DFT results

| Crystal | System | Functional | Remark | Result |
|---|---|---|---|---|
| GaN (P63mc) with S on 1.39% of the N sites (6.1×10²⁰ cm⁻³) | periodic array of neutral dopants, at the undoped r2SCAN lattice, no spin-orbit coupling | r2SCAN | the same calculation in HSE06 missed its lab check | BM shift (undoped host, RBA, same electron density n) 1.088 eV; m*_opt (undoped host, rigid bands, same electron concentration) 0.370 m_e; unscreened plasmon energy of the undoped host at matched electron density in the rigid-band approximation (RBA) 1.51 eV |
| GaN in the P63mc structure containing 9.2×10²⁰ magnesium impurities per cubic centimeter on 2.08% of the gallium lattice positions | periodic neutral impurities, r2SCAN lattice of the undoped host, spin-orbit coupling neglected | HSE06 on r2SCAN geometries | this method missed its lab check | Burstein–Moss shift ΔE_BM (undoped host, rigid bands, same hole concentration) 0.245 eV; optical effective mass of the undoped host at the same hole concentration in the rigid-band approximation 1.38 m_e; bare plasma energy for the same number of holes in the rigid bands of the undoped host 0.957 eV |
| crystalline InGaZnO4 (R3m) at a substitutional Si doping level of 3.1×10²¹/cm³ (Zn-site fraction 25%) | crystalline, separate Ga and Zn layers, periodic dopants (q = 0), undoped r2SCAN cell, w/o SOC | HSE06 on r2SCAN geometries | this method missed its lab check | BM shift (undoped host, RBA, same electron density n) 2.753 eV; m*_opt (undoped host, rigid bands, same electron concentration) 0.764 m_e; unscreened plasmon energy of the undoped host at matched electron density in the rigid-band approximation (RBA) 3.33 eV |
| InGaZnO4 (R3m) with Hf on 11.1% of the Ga sites (1.4×10²¹ cm⁻³) | crystal with Ga and Zn in separate layers, periodic array of neutral dopants, at the undoped r2SCAN lattice, no spin-orbit coupling | HSE06 on r2SCAN geometries | this method missed its lab check | BM shift (undoped host, RBA, same electron density n) 1.341 eV; m*_opt (undoped host, rigid bands, same electron concentration) 0.455 m_e; unscreened plasmon energy of the undoped host at matched electron density in the rigid-band approximation (RBA) 2.03 eV |
| beta-Ga2O3 (C2/m) containing 3.2×10²¹ fluorine atoms per cubic centimeter in place of 5.56% of its oxygen atoms | ordered array of neutral impurities, 3 nearest-neighbor Ga of which 1 tetrahedral, pure host's r2SCAN lattice, local symmetry C_s, spin-orbit coupling neglected | TASK on r2SCAN geometries | the same calculation in HSE06 missed its lab check; another form is close in energy, and other methods may prefer it | BM shift (undoped host, RBA, same electron density n) 1.821 eV; m*_opt (undoped host, rigid bands, same electron concentration) 0.597 m_e; unscreened plasmon energy of the undoped host at matched electron density in the rigid-band approximation (RBA) 2.71 eV |
| GaAs (F-43m) with a substitutional zinc concentration of 1.4×10²¹ cm⁻³ (6.25% of the gallium sublattice) | periodic neutral impurities, r2SCAN lattice of the undoped host, spin-orbit coupling neglected | TASK on r2SCAN geometries | the same calculation in HSE06 missed its lab check | Burstein–Moss shift ΔE_BM (undoped host, rigid bands, same hole concentration) 0.637 eV; optical effective mass of the undoped host at the same hole concentration in the rigid-band approximation 0.425 m_e; bare plasma energy for the same number of holes in the rigid bands of the undoped host 2.11 eV |
| InAs (F-43m) with a substitutional carbon concentration of 1.1×10²¹ cm⁻³ (6.25% of the arsenic sublattice) | periodically arranged neutral impurities, cell dimensions from r2SCAN+rVV10 for the undoped crystal, no spin-orbit interaction | HSE06 on r2SCAN geometries | this method missed its lab check | increase in the optical absorption threshold energy 0.397 eV; optical effective mass of the valence-band holes 0.495 m_e; ħω_p 1.76 eV |
| heavily molybdenum-doped ZnO (P63mc, 6.25% of the zinc replaced, 2.6×10²¹ dopant atoms/cm³) | periodic neutral impurities, r2SCAN lattice of the undoped host, spin-orbit coupling neglected | LAK on r2SCAN geometries | the same calculation in HSE06 missed its lab check | BM shift (undoped host, RBA, same electron density n) 1.965 eV; m*_opt (undoped host, rigid bands, same electron concentration) 0.579 m_e; unscreened plasmon energy of the undoped host at matched electron density in the rigid-band approximation (RBA) 2.51 eV |
| F-43m InP host with silicon incorporated at 3.7% of the phosphorus lattice positions (7.3×10²⁰ cm⁻³) | periodically arranged neutral impurities, cell dimensions from r2SCAN+rVV10 for the undoped crystal, no spin-orbit interaction | TASK on r2SCAN geometries | the same calculation in HSE06 missed its lab check | Burstein–Moss shift ΔE_BM (undoped host, rigid bands, same hole concentration) 0.368 eV; optical effective mass of the undoped host at the same hole concentration in the rigid-band approximation 0.500 m_e; bare plasma energy for the same number of holes in the rigid bands of the undoped host 1.42 eV |
| InP (F-43m) with a substitutional cadmium concentration of 1.2×10²¹ cm⁻³ (6.25% of the indium sublattice) | periodically arranged neutral impurities, cell dimensions from r2SCAN+rVV10 for the undoped crystal, no spin-orbit interaction | LAK on r2SCAN geometries | the same calculation in HSE06 missed its lab check | increase in the optical absorption threshold energy 0.412 eV; optical effective mass of the valence-band holes 0.584 m_e; ħω_p 1.70 eV |
| In2O3 (Ia-3) at a substitutional Sn doping level of 1.9×10²¹/cm³ (6.25% of In positions) | ordered neutral dopants, site CN = 6 (O neighbors), undoped-host lattice (r2SCAN), site sym. -3, w/o SOC | r2SCAN | the same calculation in HSE06 missed its lab check; another form is close in energy, and other methods may prefer it | BM shift (undoped host, RBA, same electron density n) 1.716 eV; m*_opt (undoped host, rigid bands, same electron concentration) 0.463 m_e; unscreened plasmon energy of the undoped host at matched electron density in the rigid-band approximation (RBA) 2.38 eV |
| 2H-MoTe2 (P63/mmc) with Nb on 3.12% of the Mo sites (4.1×10²⁰ cm⁻³) | bulk layered crystal, periodic array of neutral dopants, at the undoped r2SCAN+rVV10 lattice, no spin-orbit coupling | TASK on r2SCAN+rVV10 geometries | the same calculation in HSE06 missed its lab check; the sampled k-points may miss some valleys | increase in the optical absorption threshold energy 0.033 eV; optical effective mass of the valence-band holes 1.11 m_e; ħω_p 0.710 eV |
| GaN in the P63mc structure containing 9.2×10²⁰ cadmium impurities per cubic centimeter on 2.08% of the gallium lattice positions | periodic neutral impurities, r2SCAN lattice of the undoped host, spin-orbit coupling neglected | r2SCAN | the same calculation in HSE06 missed its lab check | Burstein–Moss shift ΔE_BM (undoped host, rigid bands, same hole concentration) 0.229 eV; optical effective mass of the undoped host at the same hole concentration in the rigid-band approximation 1.46 m_e; bare plasma energy for the same number of holes in the rigid bands of the undoped host 0.931 eV |
| bromine-doped SnO2 (space group P42/mnm) with 3.12% of the oxygen substituted (1.7×10²¹ dopant atoms/cm³) | periodic array of neutral dopants, at the undoped r2SCAN lattice, site symmetry m, no spin-orbit coupling | r2SCAN | the same calculation in HSE06 missed its lab check; another form is close in energy, and other methods may prefer it | BM shift (undoped host, RBA, same electron density n) 1.818 eV; m*_opt (undoped host, rigid bands, same electron concentration) 0.454 m_e; unscreened plasmon energy of the undoped host at matched electron density in the rigid-band approximation (RBA) 2.29 eV |
| Fd-3m Ge_(1−x)B_x with x = 0.463% (2.0×10²⁰ substitutional B atoms per cm³) | non-SOC calculation, ordered array of neutral impurities, host at its undoped r2SCAN lattice constants, conduction band edge defined at L | LAK on r2SCAN geometries | the same calculation in HSE06 missed its lab check | Burstein–Moss shift ΔE_BM (undoped host, rigid bands, same hole concentration) 0.282 eV; optical effective mass of the undoped host at the same hole concentration in the rigid-band approximation 0.268 m_e; bare plasma energy for the same number of holes in the rigid bands of the undoped host 1.02 eV |
| crystalline InGaZnO4 (R3m) at a substitutional Ce doping level of 3.1×10²¹/cm³ (In-site fraction 25%) | crystalline, separate Ga and Zn layers, periodic dopants (q = 0), undoped r2SCAN cell, w/o SOC | TASK on r2SCAN geometries | the same calculation in HSE06 missed its lab check; dopant states pin the Fermi level, so the carrier count is an estimate | BM shift (undoped host, RBA, same electron density n) 0.666 eV; m*_opt (undoped host, rigid bands, same electron concentration) 0.361 m_e; unscreened plasmon energy of the undoped host at matched electron density in the rigid-band approximation (RBA) 1.28 eV |
| F-43m InP host with sulfur incorporated at 3.12% of the phosphorus lattice positions (6.1×10²⁰ cm⁻³) | periodically arranged neutral impurities, cell dimensions from r2SCAN+rVV10 for the undoped crystal, no spin-orbit interaction | LAK on r2SCAN geometries | the same calculation in HSE06 missed its lab check | BM shift (undoped host, RBA, same electron density n) 0.891 eV; m*_opt (undoped host, rigid bands, same electron concentration) 0.293 m_e; unscreened plasmon energy of the undoped host at matched electron density in the rigid-band approximation (RBA) 1.70 eV |
| F-43m InAs host with magnesium incorporated at 3.7% of the indium lattice positions (6.6×10²⁰ cm⁻³) | periodically arranged neutral impurities, cell dimensions from r2SCAN+rVV10 for the undoped crystal, no spin-orbit interaction | LAK on r2SCAN geometries | the same calculation in HSE06 missed its lab check | Burstein–Moss shift ΔE_BM (undoped host, rigid bands, same hole concentration) 0.382 eV; optical effective mass of the undoped host at the same hole concentration in the rigid-band approximation 0.494 m_e; bare plasma energy for the same number of holes in the rigid bands of the undoped host 1.35 eV |
| GaAs (F-43m) with a substitutional germanium concentration of 1.4×10²¹ cm⁻³ (6.25% of the gallium sublattice) | periodic neutral impurities, r2SCAN lattice of the undoped host, spin-orbit coupling neglected | HSE06 on r2SCAN geometries | this method missed its lab check | BM shift (undoped host, RBA, same electron density n) 0.907 eV; m*_opt (undoped host, rigid bands, same electron concentration) 0.235 m_e; unscreened plasmon energy of the undoped host at matched electron density in the rigid-band approximation (RBA) 2.84 eV |
| ZnO in the P63mc structure containing 8.8×10²⁰ hydrogen impurities per cubic centimeter on 2.08% of the oxygen lattice positions | ordered neutral dopants, r2SCAN lattice parameters of the pristine host, site symmetry 3m, spin-orbit coupling neglected | r2SCAN | the same calculation in HSE06 missed its lab check; another form is close in energy, and other methods may prefer it | BM shift (undoped host, RBA, same electron density n) 1.176 eV; m*_opt (undoped host, rigid bands, same electron concentration) 0.437 m_e; unscreened plasmon energy of the undoped host at matched electron density in the rigid-band approximation (RBA) 1.67 eV |
| crystalline InGaZnO4 (R3m) at a substitutional Al doping level of 1.4×10²¹/cm³ (Zn-site fraction 11.1%) | crystalline, separate Ga and Zn layers, periodic dopants (q = 0), undoped r2SCAN cell, w/o SOC | r2SCAN | the same calculation in HSE06 missed its lab check | BM shift (undoped host, RBA, same electron density n) 1.350 eV; m*_opt (undoped host, rigid bands, same electron concentration) 0.467 m_e; unscreened plasmon energy of the undoped host at matched electron density in the rigid-band approximation (RBA) 2.01 eV |
| F-43m InP host with silicon incorporated at 3.7% of the indium lattice positions (7.3×10²⁰ cm⁻³) | periodically arranged neutral impurities, cell dimensions from r2SCAN+rVV10 for the undoped crystal, no spin-orbit interaction | LAK on r2SCAN geometries | the same calculation in HSE06 missed its lab check | BM shift (undoped host, RBA, same electron density n) 0.924 eV; m*_opt (undoped host, rigid bands, same electron concentration) 0.302 m_e; unscreened plasmon energy of the undoped host at matched electron density in the rigid-band approximation (RBA) 1.82 eV |
| F-43m GaAs host with sulfur incorporated at 3.7% of the arsenic lattice positions (8.1×10²⁰ cm⁻³) | periodic neutral impurities, r2SCAN lattice of the undoped host, spin-orbit coupling neglected | TASK on r2SCAN geometries | the same calculation in HSE06 missed its lab check; the sampled k-points may miss some valleys | increase in the absorption threshold energy on adding the same number of electrons to the undoped host in jellium 0.741 eV; electron effective mass from the plasma frequency (undoped host in jellium, same n) 0.213 m_e; unscreened plasma frequency of the undoped host with the same number of electrons in a jellium background 2.29 eV |
| F-43m GaAs host with zinc incorporated at 1.56% of the gallium lattice positions (3.4×10²⁰ cm⁻³) | periodic neutral impurities, r2SCAN lattice of the undoped host, spin-orbit coupling neglected | TASK on r2SCAN geometries | the same calculation in HSE06 missed its lab check | increase in the optical absorption threshold energy 0.259 eV; optical effective mass of the valence-band holes 0.393 m_e; ħω_p 1.10 eV |